Q: What does PET-OMat-S (machine-learned potential) give for Ru4Rh3 (P63/m, hexagonal)?
A: The lowest optical phonon frequency at Γ (imaginary shown as negative) is 136.6 cm^-1.

Q: What does PBEsol give for LaTaSi3 (P63/mmc, hexagonal)?
A: The lowest optical phonon frequency at Γ (imaginary shown as negative) is 92.31 cm^-1.

Q: What does r2SCAN give for RuCo4Si5 (P4/mmm)?
A: The lowest optical phonon frequency at Γ (imaginary shown as negative) is 81.16 cm^-1.

Q: What does PBEsol give for NiPtO3 (R-3, rhombohedral) (remark: not the ground state)?
A: The lowest optical phonon frequency at Γ (imaginary shown as negative) is 153.4 cm^-1.

Task: estimate the SevenNet-0 (machine-learned potential) result for CaCu2Zn2 (I4/mmm).
Answer: lowest optical phonon frequency at Γ (imaginary shown as negative) 42.98 cm^-1

Q: What does MACE-MPA-0 (machine-learned potential) give for Nb2RuAl3 (P63/mmc, hexagonal)?
A: The lowest optical phonon frequency at Γ (imaginary shown as negative) is 72.85 cm^-1.

Task: estimate the SevenNet-0 (machine-learned potential) result for Sr2Sb2Te (I4/mmm).
Answer: lowest optical phonon frequency at Γ (imaginary shown as negative) 29.77 cm^-1

Task: estimate the PBEsol result for Ti2PdCu2 (P4/nmm).
Answer: lowest optical phonon frequency at Γ (imaginary shown as negative) 73.17 cm^-1

Q: What does MACE-MPA-0 (machine-learned potential) give for NbCo3Al2 (P4/mmm, tetragonal)?
A: The lowest optical phonon frequency at Γ (imaginary shown as negative) is 115.3 cm^-1.

Task: estimate the PBEsol result for MgLaSn (I4/mmm, tetragonal).
Answer: lowest optical phonon frequency at Γ (imaginary shown as negative) 62.25 cm^-1

Task: estimate the PET-MAD-S 1.6 (machine-learned potential) result for half-Heusler HfPtPb.
Answer: lowest optical phonon frequency at Γ (imaginary shown as negative) 126.5 cm^-1

Task: estimate the PBEsol result for Zr4PtSi (P4/mcc, tetragonal).
Answer: lowest optical phonon frequency at Γ (imaginary shown as negative) 90.97 cm^-1

Task: estimate the MACE-MPA-0 (machine-learned potential) result for InGa2Al2P5 (Cm, monoclinic).
Answer: lowest optical phonon frequency at Γ (imaginary shown as negative) 71.58 cm^-1

Q: What does PBEsol give for FePtNi2 (I4/mmm, tetragonal)?
A: The lowest optical phonon frequency at Γ (imaginary shown as negative) is 162.4 cm^-1.

Task: estimate the EAM (force field) result for Fe5Co4Pd (P4/m, tetragonal).
Answer: lowest optical phonon frequency at Γ (imaginary shown as negative) 102.1 cm^-1

Task: estimate the PET-OMat-S (machine-learned potential) result for VGa3 (I4/mmm).
Answer: lowest optical phonon frequency at Γ (imaginary shown as negative) 122.8 cm^-1

Task: estimate the PBEsol result for Co2NiAgAl4 (Cmmm).
Answer: lowest optical phonon frequency at Γ (imaginary shown as negative) 92.37 cm^-1

Task: estimate the PBEsol result for V3Ru5 (Pbam, orthorhombic).
Answer: lowest optical phonon frequency at Γ (imaginary shown as negative) 77.49 cm^-1

Task: estimate the r2SCAN result for CaLaCo4As4 (P4/mmm, tetragonal) (remark: doubtful).
Answer: lowest optical phonon frequency at Γ (imaginary shown as negative) 71.38 cm^-1

Task: estimate the PBEsol result for Co3Ag (P-6m2, hexagonal).
Answer: lowest optical phonon frequency at Γ (imaginary shown as negative) 68.54 cm^-1

Task: estimate the PBEsol result for SrCaAu2Sn2 (P-3m1, trigonal).
Answer: lowest optical phonon frequency at Γ (imaginary shown as negative) 36.31 cm^-1

Task: estimate the PET-OMat-S (machine-learned potential) result for Pd5Zn2Al (I4/mmm, tetragonal).
Answer: lowest optical phonon frequency at Γ (imaginary shown as negative) 96.72 cm^-1

Task: estimate the PBEsol result for TlNiGaF6 (P312, trigonal).
Answer: lowest optical phonon frequency at Γ (imaginary shown as negative) 51.72 cm^-1

Task: estimate the PBEsol result for Sc3Pd2Ni (P-3m1).
Answer: lowest optical phonon frequency at Γ (imaginary shown as negative) 57.42 cm^-1

Task: estimate the vdW-DF-cx result for SrTl2O2 (R-3m, rhombohedral).
Answer: lowest optical phonon frequency at Γ (imaginary shown as negative) 39.69 cm^-1

Task: estimate the PBEsol result for YPd4Sb2 (P42/mnm, tetragonal).
Answer: lowest optical phonon frequency at Γ (imaginary shown as negative) 45.69 cm^-1

Task: estimate the PBEsol result for SrPtIn (P213, cubic).
Answer: lowest optical phonon frequency at Γ (imaginary shown as negative) 38.19 cm^-1

Q: What does PBEsol give for Ca3Mg2Ga4 (C2/m, monoclinic)?
A: The lowest optical phonon frequency at Γ (imaginary shown as negative) is 45.35 cm^-1.

Q: What does MACE-MPA-0 (machine-learned potential) give for VCr5 (Cmmm, orthorhombic)?
A: The lowest optical phonon frequency at Γ (imaginary shown as negative) is 176.5 cm^-1.

Q: What does PBEsol give for Ti3CN2 (P4/nmm, tetragonal)?
A: The lowest optical phonon frequency at Γ (imaginary shown as negative) is 142.8 cm^-1.

Q: What does Stillinger-Weber (force field) give for Cd3ZnS2Te2 (P3m1, trigonal)?
A: The lowest optical phonon frequency at Γ (imaginary shown as negative) is 44.00 cm^-1.

Task: estimate the PBEsol result for Hf6C5O (C2/m, monoclinic).
Answer: lowest optical phonon frequency at Γ (imaginary shown as negative) 127.8 cm^-1